Computed values

| crystal | space group | system | theory | remark | substitution energy [eV] |
|---|---|---|---|---|---|
| In2Al5As7 | R3m | Pb substituting for In (site 1 of 2), 1 in 6 | mBEEF | doubtful: it includes the strain energy of another functional's geometry | 1.58 |
| orthorhombic Pt₃B | P222₁ | Ga substituting for B, 1 out of 8 | GGA-PBEsol | - | 0.98 |
| orthorhombic Ca₂Ni₄AlSi₃ | C222 | Ge substituting for Si (4-fold site), 1 out of 9 | HSE | - | 0.11 |
| cubic NbCo₄Ni | F4̄3m | Hf substituting for Nb, 1 out of 4 | mBEEF | doubtful: it includes the strain energy of another functional's geometry | -0.97 |
| MnP-type PdSi | - | In substituting for Pd, 1 out of 16 | OFR2 | doubtful: it includes the strain energy of another functional's geometry | 3.02 |
| ZrGeO4 | I41/a | Pt substituting for Zr, 1 in 4 | HSE | - | 11.66 |
| tetragonal Mn₂Co₅Ni | I4/mmm | Li substituting for Mn, 1 out of 8 | r2SCAN+rVV10 | - | 1.03 |
| pyrochlore-type In₂Si₂O₇ | - | Cr substituting for Si, 1 out of 8 | HSE | - | 2.94 |
| tetragonal Mg₂CuGaS₄ | I4̄2m | Se substituting for S, 1 out of 16 | r2SCAN+D3(BJ)-ATM | doubtful: it includes the strain energy of another functional's geometry | 0.51 |
| tetragonal Zr₂TiGeO₈ | I4̄ | Al substituting for Ge, 1 out of 4 | GGA-PBEsol | - | -0.99 |
| monoclinic TiS₃ | P2₁/m | Pd substituting for Ti, 1 out of 8 | r²SCAN | doubtful: it includes the strain energy of another functional's geometry | 4.71 |
| triclinic IrTe₂ | P1̄ | Sb substituting for Te (site 3 of 5), 1 out of 30 | HSE | doubtful: it includes the strain energy of another functional's geometry | 0.31 |
| hexagonal Sc₅Si₃ | P6₃/mcm | Zr substituting for Sc (8-fold site), 1 out of 30 | PET-MAD-S 1.6 (machine-learned potential) | - | 0.13 |
| palmierite-type Sr₃V₂O₈ | - | Cu substituting for vanadium, 1 out of 4 | HSE | doubtful: it includes the strain energy of another functional's geometry | 13.08 |
| monoclinic ZrTi₂NiSi₄ | Pm | Hf substituting for Zr, 1 out of 4 | r²SCAN | - | 0.24 |
| chalcopyrite ZnGeP₂ | I4̄2d | Au substituting for Ge, 1 out of 8 | rev-vdW-DF2 | doubtful: it includes the strain energy of another functional's geometry | 1.74 |